DFT results

formula, symmetry, system, measured, theory, calculated energy gap [eV]
AlC3Ge2NSi, Pm, -, -, HSE06, 3.1
LaFeO3 (lanthanum ferrite), Imma, "biaxial ε∥ = +0.8%, (001) plane", -, PBEsol+DMFT, 2.6
Co4Ir2MoTa, Cmmm, under uniaxial strain of -1.5% in the [001] direction, -, PBEsol, 0.0
AlAs2In4P3, I-4m2, -, -, HSE06, 1.4
AuCs4H3, Fmmm, Fmm2-ordered, -, HSE06, 2.6
Ag6AsPO8, R3, -3% biaxial strain in the (10-10) plane, -, HSE06, 1.6
C14H8Se2, P21/c, on the lattice of C14H8S2, -, HSE12, 3.3
MgMn2GeO6, R3, -, -, M06-SX, 2.8
CO2, Pbcn, at 3 GPa, -, GW (G₀W₀@HSE06), 10.9
Cs2InBr4Cl, I4mm, -, -, PBEsol, 2.6
Mg3Hg2Te5, I-4m2, -, -, HSE06, 1.4
Bi2La, Cmmm, -, -, vdW-DF2, 0.0
IrRh7, Fm-3m, -, -, SCAN, 0.0
S (sulfur), R-3, P = 1.5 GPa, "S (native sulfur, Fddd) at ambient pressure: band gap 2.6 eV (approximate)", HSE06+D3, 3.2
Cs3YF6, Fm-3m, -, -, HSE06, 7.8
Fe2Pd, P-3m1, -, -, HSE06, 0.0
C18H14O2Se2, P-1, "biaxial ε∥ = +1.5%, (010) plane", -, rVV10, 0.7
MoPt, Pmma, +1.5% biaxial strain in the (001) plane, -, HSE06, 0.0
ClFH8N2, F-43m, P = 2.5 GPa, -, HSE06, 7.5
LiO3U, R-3c, -, -, r²SCANh, 2.6
VZn7, Fm-3m, -, -, PBEsol, 0.0
N2Sc3Sn2Ti, P3m1, "biaxial ε∥ = +1.6%, (0001) plane", -, vdW-DF-cx, 0.0
Co2FeNi3, P4/mmm, -, -, PBEsol+DMFT, 0.0
BiPTe3, R3m, -, -, HISS+SOC, 0.2